Calculated properties

According to r2SCAN+rVV10, PtSeO5 [P-1] has a mass per unit volume of 6.48 g/cm^3, a signed distance to the hull of all other phases (positive above) of 73 meV per atom and a crystal binding energy relative to isolated atoms of 3.86 eV/atom.
At the r2SCAN level, tetragonal WAlSi2 [P4_2/mnm] shows a mass per unit volume of 6.31 g/cm^3, a crystal binding energy relative to isolated atoms of 5.11 eV/atom and a DOS at the Fermi level of 0.028 per eV per atom.
At the PBEsol level, rhombohedral Li2CuScN2 [R-3m] shows a mass per unit volume of 4.10 g/cm^3 and a signed distance to the hull of all other phases (positive above) of 134 meV per atom.
At the r2SCAN level, monoclinic Sr2ZnSiS5 [P2_1/c] shows a mass per unit volume of 3.29 g/cm^3, a signed distance to the hull of all other phases (positive above) of 23 meV per atom and a crystal binding energy relative to isolated atoms of 4.33 eV/atom.
According to r2SCAN, monoclinic Co6Ir [C2/c] has a mass per unit volume of 11.44 g/cm^3, a signed distance to the hull of all other phases (positive above) of 19 meV per atom, a crystal binding energy relative to isolated atoms of 5.05 eV/atom and a DOS at the Fermi level of 0.77 per eV per atom.
At the r2SCAN+U level, monoclinic La2MgNiO5 [P2_1/m] shows a mass per unit volume of 6.03 g/cm^3 and a signed distance to the hull of all other phases (positive above) of 45 meV per atom.
At the PBEsol level, tetragonal Nb2MnB2 [P4/mbm] shows a mass per unit volume of 7.90 g/cm^3 and a DOS at the Fermi level of 0.52 per eV per atom.
According to r2SCAN, Ni3Ga2Ge [C2/m] has a mass per unit volume of 8.14 g/cm^3, a signed distance to the hull of all other phases (positive above) of 27 meV per atom, a crystal binding energy relative to isolated atoms of 4.25 eV/atom and a DOS at the Fermi level of 0.51 per eV per atom.
At the r2SCAN level, trigonal KLaAg6Sc3SbO12 [P312] shows a mass per unit volume of 5.71 g/cm^3, a signed distance to the hull of all other phases (positive above) of 52 meV per atom and a crystal binding energy relative to isolated atoms of 4.92 eV/atom.
At the r2SCAN+U+rVV10 level, monoclinic LaVF7 [P2_1/c] shows a mass per unit volume of 4.37 g/cm^3 and a signed distance to the hull of all other phases (positive above) of 16 meV per atom.
At the r2SCAN level, monoclinic VTlH [P2_1/m] shows a mass per unit volume of 9.51 g/cm^3, a signed distance to the hull of all other phases (positive above) of 418 meV per atom, a crystal binding energy relative to isolated atoms of 2.80 eV/atom and a DOS at the Fermi level of 0.18 per eV per atom.
At the r2SCAN+rVV10 level, antiperovskite Ba3SnO [Pm-3m] shows a mass per unit volume of 5.64 g/cm^3, a signed distance to the hull of all other phases (positive above) of -69 meV per atom, a crystal binding energy relative to isolated atoms of 4.25 eV/atom and a DOS at the Fermi level of 0.02 per eV per atom.
At the r2SCAN level, tetragonal Co3ZnGa3 [I4mm] shows a mass per unit volume of 8.86 g/cm^3, a signed distance to the hull of all other phases (positive above) of 63 meV per atom, a crystal binding energy relative to isolated atoms of 3.56 eV/atom and a DOS at the Fermi level of 0.31 per eV per atom.
According to r2SCAN, orthorhombic Mo3C2 [Pmn2_1] (spin-restricted) has a mass per unit volume of 8.88 g/cm^3, a crystal binding energy relative to isolated atoms of 6.46 eV/atom and a DOS at the Fermi level of 0.554 per eV per atom.
At the r2SCAN+rVV10 level, monoclinic TaNb3V2Se16S2 [Pm] shows a mass per unit volume of 6.21 g/cm^3, a crystal binding energy relative to isolated atoms of 4.41 eV/atom and a DOS at the Fermi level of 0.145 per eV per atom.
At the r2SCAN level, LiBe3BO5 [Pmn21] shows a mass per unit volume of 2.98 g/cm^3, a signed distance to the hull of all other phases (positive above) of 14 meV per atom and a crystal binding energy relative to isolated atoms of 6.13 eV/atom.
According to r2SCAN, monoclinic Ba2Sr2BeO5 [P2_1/m] has a mass per unit volume of 5.01 g/cm^3, a signed distance to the hull of all other phases (positive above) of 79 meV per atom and a crystal binding energy relative to isolated atoms of 5.40 eV/atom.
At the PBEsol level, Pa2SiC2 [I4/mmm] shows a mass per unit volume of 11.36 g/cm^3, a signed distance to the hull of all other phases (positive above) of 7 meV per atom and a DOS at the Fermi level of 0.70 per eV per atom.
According to r2SCAN, Ga2B [Im-3] has a mass per unit volume of 5.16 g/cm^3, a signed distance to the hull of all other phases (positive above) of 232 meV per atom, a crystal binding energy relative to isolated atoms of 3.72 eV/atom and a DOS at the Fermi level of 0.34 per eV per atom.
According to r2SCAN, hexagonal ZrAuTl [P6_3/mmc] has a mass per unit volume of 12.92 g/cm^3, a signed distance to the hull of all other phases (positive above) of 116 meV per atom, a crystal binding energy relative to isolated atoms of 4.02 eV/atom and a DOS at the Fermi level of 0.30 per eV per atom.
At the r2SCAN+rVV10 level, monoclinic Sc2SiTe5 [C2/m] shows a mass per unit volume of 5.02 g/cm^3, a signed distance to the hull of all other phases (positive above) of 29 meV per atom and a crystal binding energy relative to isolated atoms of 4.14 eV/atom.
According to r2SCAN, rhombohedral Ti2TaN2 [R-3m] has a mass per unit volume of 8.68 g/cm^3, a signed distance to the hull of all other phases (positive above) of 235 meV per atom, a crystal binding energy relative to isolated atoms of 6.71 eV/atom and a DOS at the Fermi level of 0.39 per eV per atom.
At the r2SCAN level, hexagonal TbPtIn [P-62m] shows a mass per unit volume of 11.96 g/cm^3, a signed distance to the hull of all other phases (positive above) of -70 meV per atom and a DOS at the Fermi level of 0.81 per eV per atom.
According to r2SCAN+rVV10, monoclinic Rb6Cu4Pd5S12 [C2/m] has a mass per unit volume of 4.38 g/cm^3, a signed distance to the hull of all other phases (positive above) of 45 meV per atom and a crystal binding energy relative to isolated atoms of 3.74 eV/atom.
At the r2SCAN+rVV10 level, monoclinic ZnZrTe3 [Pc] shows a mass per unit volume of 5.78 g/cm^3, a signed distance to the hull of all other phases (positive above) of 40 meV per atom, a crystal binding energy relative to isolated atoms of 3.84 eV/atom and a DOS at the Fermi level of 0.09 per eV per atom.
In the lab, ScAlO3 (Pnma) shows a density of 4.28 g/cm³ (perovskite). According to r2SCAN, scandium aluminate perovskite [Pnma] has a mass per unit volume of 4.29 g/cm^3, a signed distance to the hull of all other phases (positive above) of 14 meV per atom and a crystal binding energy relative to isolated atoms of 6.80 eV/atom.
According to r2SCAN, V2RuAg [I4/mmm] has a mass per unit volume of 9.02 g/cm^3, a signed distance to the hull of all other phases (positive above) of 430 meV per atom, a crystal binding energy relative to isolated atoms of 4.48 eV/atom and a DOS at the Fermi level of 0.81 per eV per atom.
According to r2SCAN, monoclinic LaTiVO6 [Cm] has a mass per unit volume of 4.72 g/cm^3, a signed distance to the hull of all other phases (positive above) of 122 meV per atom and a crystal binding energy relative to isolated atoms of 6.55 eV/atom.
According to r2SCAN, SrCa2In2N4 [P21/m] has a mass per unit volume of 4.92 g/cm^3, a signed distance to the hull of all other phases (positive above) of 45 meV per atom, a crystal binding energy relative to isolated atoms of 4.00 eV/atom and a DOS at the Fermi level of 0.03 per eV per atom.
At the r2SCAN level, monoclinic Li3ScNi2 [Cm] shows a mass per unit volume of 3.00 g/cm^3, a signed distance to the hull of all other phases (positive above) of 29 meV per atom, a crystal binding energy relative to isolated atoms of 3.23 eV/atom and a DOS at the Fermi level of 0.55 per eV per atom.
At the r2SCAN+rVV10 level, Zn5Te3Se2 [P2221] shows a mass per unit volume of 5.60 g/cm^3, a signed distance to the hull of all other phases (positive above) of 14 meV per atom and a crystal binding energy relative to isolated atoms of 2.77 eV/atom.
At the r2SCAN level, Mn3Ni4Ge [P4/mmm] shows a mass per unit volume of 7.98 g/cm^3, a signed distance to the hull of all other phases (positive above) of 43 meV per atom, a crystal binding energy relative to isolated atoms of 4.29 eV/atom and a DOS at the Fermi level of 0.35 per eV per atom.